DFT results

According to r2SCAN, the (010) surface of PtGe4 (Ccce) has a specific surface energy of 0.49 J/m^2.

At the r2SCAN+rVV10 level, the (01-15) surface of Hg2In2S (R-3m) shows a specific surface energy of 0.47 J/m^2.

At the r2SCAN+rVV10 level, a (0001)-oriented surface of SnSb3 (R3m) shows a specific surface energy of 0.35 J/m^2.

At the PBEsol level, a (1 3 1)-oriented surface of La2Pd4Al3 (Cmce) shows a specific surface energy of 1.23 J/m^2.

According to r2SCAN, a (1 3 1)-oriented surface of La2Ir2Ga (Cmce) has a specific surface energy of 0.96 J/m^2.

According to r2SCAN, the (151) surface of Mg3NiRh2 (Cmmm) (no spin) has a specific surface energy of 1.71 J/m^2.

At the r2SCAN+rVV10 level, a (10-10)-oriented surface of HgMoN2 (P63/mmc) (remark: perhaps lowered by a distortion) shows a specific surface energy of 1.98 J/m^2.

According to r2SCAN, a (10-12)-oriented surface of KTiIO6 (P312) has a specific surface energy of 0.54 J/m^2.

At the r2SCAN level, a (0 0 1)-oriented surface of ScPd2In4 (P4/mmm) shows a specific surface energy of 1.06 J/m^2.

According to r2SCAN, a (0001)-oriented surface of CoGa15Si16O48 (P31m) has a specific surface energy of 1.08 J/m^2.

According to r2SCAN+rVV10, a (1 0 3)-oriented surface of CaZn2Si2 (I4/mmm) has a specific surface energy of 0.88 J/m^2.

At the r2SCAN level, a (0 1 0)-oriented surface of Ta3Ru4Cu (Pmmm) shows a specific surface energy of 2.65 J/m^2.